compound	theory	remark	result
one W atom on a substrate-free 1T-HfS2 single layer with an isolated S vacancy in the upper atomic plane of S	HSE06+rVV10 on r2SCAN+rVV10 geometries	not checked against measurements; assumes that the spin changes freely	crossing barrier from the upper face to the lower face, with the landed adatom as initial state 2.22 eV; E_a for penetration of the sheet from below, from the landing site 2.40 eV
one Zn atom on free-standing graphene with a four-atom vacancy (one C plus its three nearest neighbours removed) whose 6 rim atoms each carry one H	RPBE on r2SCAN+rVV10 geometries	not checked against measurements	through-sheet diffusion barrier from where the atom lands 1.66 eV
Cu adatom on free-standing graphene with a hexavacancy (one six-membered ring missing) whose 6 rim atoms are replaced by O	r2SCAN+rVV10	not checked against measurements	through-sheet diffusion barrier from where the atom lands 0.43 eV
one Cl atom on free-standing graphene with a six-atom hole (one ring) whose 6 rim atoms each carry one H	r2SCAN+rVV10	r2SCAN+rVV10 missed the one such barrier measured	permeation barrier across the sheet relative to the landing site 1.66 eV; energy at the translocation transition state referenced to the gas-phase atom 0.00 eV; energy relative to ½ Cl2 (at the transition state for passing through) 1.29 eV
one indium atom on free-standing monolayer 1H-MoSe2 with a vacancy of one molybdenum and three of its selenium neighbours (cut from the upper face)	r2SCAN+rVV10	not checked against measurements; leaving the opening costs more	crossing barrier from the upper face to the lower face, with the landed adatom as initial state 0.30 eV; E_a for penetration of the sheet from below, from the landing site 0.23 eV; through-plane migration barrier across the sheet from the deepest site 0.45 eV
one Ti atom on a substrate-free 1T-PtSe2 single layer with an isolated Se vacancy in the upper atomic plane of Se	HSE06+rVV10 on r2SCAN+rVV10 geometries	not checked against measurements	crossing barrier from the upper face to the lower face, with the landed adatom as initial state 3.00 eV; E_a for penetration of the sheet from below, from the landing site 0.41 eV
Cd (single atom) / free-standing pristine 1L 1T-ZrS2	rev-vdW-DF2 on r2SCAN+rVV10 geometries	not checked against measurements; may not be converged; assumes that the spin changes freely	through-sheet diffusion barrier from where the atom lands 3.90 eV
one Ga atom on a perfect hexagonal SiO2 bilayer sheet without a substrate	rev-vdW-DF2 on r2SCAN+rVV10 geometries	not checked against measurements	through-sheet diffusion barrier from where the atom lands 0.91 eV
one W atom on free-standing graphene with a six-atom hole (one ring) whose 6 rim atoms each carry one H	RPBE on r2SCAN+rVV10 geometries	not checked against measurements; a trap on the path costs more to leave	through-sheet diffusion barrier from where the atom lands 0.75 eV
one Cu adatom on defective free-standing monolayer 1T-PtSe2 (one Pt vacancy)	RPBE on r2SCAN+rVV10 geometries	not checked against measurements; may not be converged; a trap on the path costs more to leave; from below, a trap on the path costs more to leave; leaving the opening costs more; this method shows no barrier at that structure	crossing barrier from the upper face to the lower face, with the landed adatom as initial state -0.08 eV
one Au atom on free-standing monolayer h-BN with a single B vacancy, at 4% biaxial tension	r2SCAN+rVV10	not checked against measurements; assumes that the spin changes freely; leaving the opening costs more	through-sheet diffusion barrier from where the atom lands 0.64 eV
one Sb adatom on defective free-standing monolayer 1T-PtSe2 (one Pt vacancy)	HSE06+rVV10 on r2SCAN+rVV10 geometries	not checked against measurements; a trap on the path costs more to leave; from below, a trap on the path costs more to leave; the highest hop lies on one face, not in the crossing	crossing barrier from the upper face to the lower face, with the landed adatom as initial state 0.73 eV; E_a for penetration of the sheet from below, from the landing site 3.01 eV
one Al atom on free-standing monolayer h-BN with a four-atom hole (one N and its three neighbours)	r2SCAN+rVV10	not checked against measurements; the atom falls into the opening, which then holds it; leaving the opening costs more	through-sheet diffusion barrier from where the atom lands 0.00 eV
one Zr atom on free-standing monolayer h-BN with a six-atom hole (one ring) whose 6 rim atoms each carry one H	rev-vdW-DF2 on r2SCAN+rVV10 geometries	not checked against measurements	through-sheet diffusion barrier from where the atom lands 0.24 eV
single Bi atom on freestanding monolayer 1H-MoSe2 with one Mo and its six coordinating Se atoms removed	r2SCAN+rVV10	not checked against measurements; the empty opening is metastable; the atom falls into the opening, which then holds it; leaving the opening costs more	through-sheet diffusion barrier from where the atom lands 0.00 eV
one Sb atom on a substrate-free 1H-MoTe2 single layer with an isolated Te vacancy in the upper atomic plane of Te	r2SCAN+rVV10	not checked against measurements	crossing barrier from the upper face to the lower face, with the landed adatom as initial state 5.56 eV; E_a for penetration of the sheet from below, from the landing site 1.90 eV